KBa2GdTe4 (Fmm2) was studied in r2SCAN+rVV10, where its total magnetic moment per atom equals 0.0 μB per atom.
Within HSEsol, SrIF (R-3m) is found to have a total magnetic moment per atom of 0.0 μB per atom.
Within PBE, MgMn2CrSe4 (I222) is found to have a formation energy of -0.5 eV per atom.
perovskite NiLiH3 was studied in r²SCAN, where its density equals 3.43 g/cm³, its signed distance to the hull of all other phases (positive above) equals -21 meV/atom, its cohesive energy per atom equals 2.93 eV per atom and its N(E_F) equals 0.14 per eV per atom.
intermetallic Mg2Zr (P-3m1) was studied in r²SCAN, where its atomic volume equals 22 Å³/atom.
Within r²SCAN, BeHF (P-1) is found to have a total magnetic moment per atom of 0.0 μB per atom.
Os2SbPTe2 (P21) (no spin) was studied in PBE, where its theoretical direct gap E_g^dir equals 1.20 eV.
Within r²SCAN, YSc2Ge (I-4) is found to have a total magnetic moment per atom of 0.7 μB per atom.